Computed values

| Crystal | Space group | Case | Theory | Remark | Result |
|---|---|---|---|---|---|
| a CuInP2S6-type monolayer of AgSbP2S6 | - | relaxed from a polar start | HSE06 on r2SCAN+rVV10 geometries | not checked against measurements; it has no polar well | step in the planar-averaged electrostatic potential, upper vacuum minus lower 0.000 V |
| AbbA BaaB In₂SeTe homobilayer of GaSe-type layers, sequence Te-In-In-Se / Se-In-In-Te from the bottom up | - | bottom-up stacking notation, uppercase anions | HSE06 on r2SCAN+rVV10 geometries | not checked against measurements | valence-band maximum (VBM) aligned to the vacuum above the slab (at a fraction 0.09 of the Γ→M line) -5.691 eV; VBM weight on layer 1 from the bottom 50 %; VBM weight on layer 2 from the bottom 50 %; conduction band edge at Γ with respect to the vacuum level above the slab -4.099 eV; projected weight of the lowest-energy conduction band state on layer 1 from the bottom 50 %; projected weight of the lowest-energy conduction band state on layer 2 from the bottom 50 % |
| product complex of Hf(N(CH₃)₂)4 + CH₃OH → Hf(N(CH₃)₂)3(CH₃O) + HN(CH₃)₂ (gas-phase protolysis) | - | spin singlet | PBE0-D3(BJ)//ωB97X-D3(BJ) | not checked against measurements | 298 K enthalpy referenced to the isolated reactants -129.5 kJ/mol |
| Ge–O scission by HF(aq) + H₃O⁺(aq) in the Ge(OH)F₂-OSiH₃ cluster representing the oxide of SiGe | - | associative route in 1 M pre-associated etchant with 3 extra explicit solvent waters | ωB97M-V/SMD//B3LYP-D4 | this method missed its lab check; in ωB97M-V/SMD it lies below a neighboring minimum, so is no barrier from that side | Gibbs free energy of the first transition state (Ge-F bond formation and H transfer) relative to the separated reactants at 25 °C 28.3 kJ/mol; Gibbs energy ΔG of transition state 3 (involving 2 hydrogen transfers) at 25 °C referenced to the reactants at infinite separation -13.0 kJ/mol |
| aqueous cleavage of the Si-P bond of SiH2(OH)-PH2 (a cluster model of phosphorus-doped silicon) by HF with H3O⁺ | - | associative route in 1 M pre-associated etchant with 3 extra explicit solvent waters | LC-ωPBE-D3(BJ)/SMD//B3LYP-D4 | this method missed its lab check | Gibbs free energy barrier at 25 °C (largest rise from the reactants or any preceding minimum) 50.8 kJ/mol; common logarithm of the transition-state theory (TST) rate per bond per second with 1 molar pre-associated etchant at 25 °C 3.9 |
| hydroxylated α-cristobalite SiO₂(101) (4.9 OH/nm², single silanols) | - | etch step (*CH2)SiF(CH3)2 + HF(g) + NH3(g) → *CH3 + NH3(g) + SiF2(CH3)2(g) (HF breaking the last Si-C back bond, with NH3 as the proton's relay), cell area 1.63 nm² | r2SCAN+rVV10 | - | slab HOMO energy vs. vacuum before the reaction step -7.63 eV; energy of the lowest unoccupied state of the initial slab, referenced to vacuum -1.11 eV; highest occupied energy level of the slab relative to vacuum after the reaction step and removal of any gaseous product -7.99 eV; bottom of the slab's unoccupied states relative to vacuum at the end of the step, with any evolved gas removed -1.36 eV |
| Ti5Si3 | P63/mcm | Mg migration by the vacancy mechanism, on Ti's site, paired with a vacancy of Ti | RPBE on r2SCAN geometries | the same calculation in r2SCAN missed its lab check; a structure wasn't relaxed in its final electronic state | diffusion activation energy at constant vacancy concentration 2.47 eV |
| 2H-aluminum nitride | - | Zr–vacancy complex (Zr_{Al}–V_{Al}), charge +1, spin 3/2, about Cs symmetry, nucleus: Al with 4 N at 1.87 to 1.88 Å, 1.87 Å from the atom with the most spin, mean of 2 alike | DFT-HSE06 | the ground state is unsure; the sign means little, as η is near 1 | aluminum-27 nuclear quadrupole coupling eQV_zz/h -2.43 MHz; asymmetry parameter of the electric-field-gradient (EFG) tensor 0.91 |
| Si₀.₅Ge₀.₅(100), dimers OH-terminated on Si and H-terminated on Ge, alternating sides along the row | - | band of the Si-O stretch of OH bonded to Si (mixed with the bend of OH bonded to Si; motion of the slab's own bonds; the lower in wavenumber of 2 such; 3 modes per cell) at the reacting site before the step O-H* + MoO2Cl2 → O-MoO2Cl* + HCl, 1.2 nm² surface cell | rev-vdW-DF2 | one random arrangement of the alloy | harmonic vibrational frequency (intensity-weighted average) 776 cm-1 |
| rutile TiO2 | P42/mnm | Os on Ti's site, net spin 1 μB at charge +3 and 2 μB at charge +2 | HISS + one-dimensional multiphonon theory with HSE06 coupling | depends on the cell's size; the host also self-traps holes; depends on where the coupling is taken; such values missed their lab check badly, and real capture can be far faster | σ_p(T = 300 K) for direct multiphonon capture of a hole at a defect of charge +2 1.3e-15 cm² |
| gaseous RuBr(CO)2 | - | name: bromodicarbonylruthenium | G0W0@ωB97X-D3(BJ)//ωB97X-D3(BJ) | not checked against measurements | binding energy of occupied level 1, counted from the highest, with levels of like energy grouped 9.3 eV; binding energy of occupied level 2, counted from the highest, with levels of like energy grouped 9.7 eV; binding energy of occupied level 3, counted from the highest, with levels of like energy grouped 10.2 eV; binding energy of occupied level 4, counted from the highest, with levels of like energy grouped 10.2 eV; binding energy of occupied level 5, counted from the highest, with levels of like energy grouped 10.6 eV; binding energy of occupied level 6, counted from the highest, with levels of like energy grouped 10.7 eV |
| MgZn₃Se₄ | P4̄3m | Pd on the Zn site, ordered alloy | DFT-HSE06 | - | highest stable defect charge state 1 e; lower end of the stable charge-state range -1 e |
| O interstitial in amorphous In-Ga-Zn-O (In:Ga:Zn = 3:2:1) | - | at a site where it rests at charge 0 as a peroxide ion, with O bonded to Ga at 1.89 Å, Ga at 2.06 Å, and O bonded to Ga at 2.08 Å, In at 2.15 Å, In at 2.34 Å | DFT-r2SCAN | a learned potential made the glass; not checked against measurements, and a related check on crystals missed; one site in one model | (0/-2) defect level above the top of the valence band 0.68 eV |
| Cu (copper) | Fm3̄m | ordered alloy with zinc at a site fraction x = 1/16 on the copper sublattice, neutral Cu₁₅Zn cell of space group Im-3m, uniaxial tension along [110], other stress components relaxed | RPBE | - | true tensile stress at 10% strain 3.85 GPa |
| amorphous AlOF | - | ligand transfer F* + AlCl2(CH3) → Cl* + AlFCl(CH3), which hands Cl to a top Al atom (originally bonded to 4 F and 2 O), 1.39 nm² cell | r2SCAN+rVV10 | this method missed its lab check on barriers; a lower path may exist; a more strongly bound state lies off this path; one site of one small amorphous model; the barrier may be largely the molecule's release from another site; the starting site has a lower form | overall activation barrier including product desorption (maximum energy increase from any state to a subsequent one) 1.83 eV |
| the reaction acac* + N2H4* → Hacac* + NH2NH* on Rh(100) | - | Hacac: acetylacetone (enol), acac: acetylacetonate | rev-vdW-DF2 | not checked against measurements | ΔE_r (each adsorbed species calculated separately) -0.42 eV |